an intermediate of the gas-phase ligand exchange In(C2H5)2Cl + Zn(C2H5)2 → In(C2H5)3 + Zn(C2H5)Cl (singlet, with both the old and the new bonds, off the path) was studied in ωB97X-D3(BJ), where its entropy at 298 K and 1 bar relative to the separated reactants equals -206.7 J/(mol K) and its total Hirshfeld charge on the first reactant's atoms equals -0.04 e.